DFT results

crystal  space group  case  method  remark  result
rhombohedral BiI3  R-3  holes  r²SCAN + spin-orbit coupling  -  thermoelectric power at 600 K and a carrier density of 1e+18 cm⁻³ 731 μV/K; thermoelectric power at 600 K and a carrier density of 1e+19 cm⁻³ 533 μV/K; thermoelectric power at 600 K and a carrier density of 1e+20 cm⁻³ 335 μV/K; thermoelectric power at 600 K and a carrier density of 1e+21 cm⁻³ 138 μV/K
Li2SiF6  P321  holes  r²SCAN + spin-orbit coupling  The holes are so heavy that they may hop rather than move in bands, which the calculation assumes  thermoelectric power at 600 K and a carrier density of 1e+18 cm⁻³ 894 μV/K; thermoelectric power at 600 K and a carrier density of 1e+19 cm⁻³ 696 μV/K; thermoelectric power at 600 K and a carrier density of 1e+20 cm⁻³ 497 μV/K; thermoelectric power at 600 K and a carrier density of 1e+21 cm⁻³ 298 μV/K
Sr4SbAsO  I4mm  holes  HSE06 + spin-orbit coupling  -  thermoelectric power at 600 K and a carrier density of 1e+18 cm⁻³ 556 μV/K; thermoelectric power at 600 K and a carrier density of 1e+19 cm⁻³ 359 μV/K; thermoelectric power at 600 K and a carrier density of 1e+20 cm⁻³ 176 μV/K; thermoelectric power at 600 K and a carrier density of 1e+21 cm⁻³ 57 μV/K
BiTeSe  C2/m, No. 12  conduction electrons  HSE06 + spin-orbit coupling  -  thermoelectric power at 600 K and a carrier density of 1e+18 cm⁻³ 23 μV/K; thermoelectric power at 600 K and a carrier density of 1e+19 cm⁻³ -80 μV/K; thermoelectric power at 600 K and a carrier density of 1e+20 cm⁻³ -149 μV/K
TlPt2Se3  P-3m1  holes  r²SCAN + spin-orbit coupling  The undoped crystal's own electrons and holes change the coefficient by 10 μV/K or more up to 10¹⁸ per cm³ at 600 K and up to 10¹⁹ at 900 K, and the second set's often at heavier doping and lower temperature too. Those values hang on the gap, and on giving electrons and holes the same relaxation time. r2SCAN usually makes a gap too narrow. HSE06 gives these bands a gap of 0.92 eV  thermoelectric power at 600 K and a carrier density of 1e+18 cm⁻³ 580 μV/K; thermoelectric power at 600 K and a carrier density of 1e+19 cm⁻³ 423 μV/K; thermoelectric power at 600 K and a carrier density of 1e+20 cm⁻³ 236 μV/K; thermoelectric power at 600 K and a carrier density of 1e+21 cm⁻³ 86 μV/K
Zn3BeO4  Pmn21, No. 31  hole transport  HSE06 + spin-orbit coupling  -  thermoelectric power at 600 K and a carrier density of 1e+18 cm⁻³ 724 μV/K; thermoelectric power at 600 K and a carrier density of 1e+19 cm⁻³ 527 μV/K; thermoelectric power at 600 K and a carrier density of 1e+20 cm⁻³ 334 μV/K; thermoelectric power at 600 K and a carrier density of 1e+21 cm⁻³ 170 μV/K
PrCoAl4  Pmma, No. 51  hole transport  HSE06  -  thermoelectric power at 600 K and a carrier density of 1e+18 cm⁻³ -15 μV/K; thermoelectric power at 600 K and a carrier density of 1e+19 cm⁻³ -14 μV/K; thermoelectric power at 600 K and a carrier density of 1e+20 cm⁻³ -11 μV/K; thermoelectric power at 600 K and a carrier density of 1e+21 cm⁻³ 25 μV/K
Ca2Zn2As3  C2/m, No. 12  conduction electrons  r²SCAN + spin-orbit coupling  The undoped crystal's own electrons and holes change the coefficient by 10 μV/K or more up to 10¹⁸ per cm³ at 600 K and up to 10¹⁹ at 900 K, and the second set's often at heavier doping and lower temperature too. Those values, of which some even have their sign reversed, hang on the gap, and on giving electrons and holes the same relaxation time. r2SCAN usually makes a gap too narrow. HSE06 gives these bands a gap of 0.80 eV  thermoelectric power at 600 K and a carrier density of 1e+18 cm⁻³ -334 μV/K; thermoelectric power at 600 K and a carrier density of 1e+19 cm⁻³ -349 μV/K; thermoelectric power at 600 K and a carrier density of 1e+20 cm⁻³ -169 μV/K; thermoelectric power at 600 K and a carrier density of 1e+21 cm⁻³ -35 μV/K